Simulation summary

| Compound | Space group | Functional | Real permittivity ε′ at 633 nm | Imaginary relative permittivity (2nk) at 633 nm |
|---|---|---|---|---|
| Sr2Pb3 | P4/mbm | r²SCAN | -3.7 | 17 |
| Ti4CuAg | P4/mmm, #123 | r²SCAN | -1.6 | 30 |
| PdAuZn4 | C2/m, #12 | r²SCAN | -14 | 12 |
| Y5BiSe4 | C2/m, #12 | r2SCAN+rVV10 | -0.57 | 3.4 |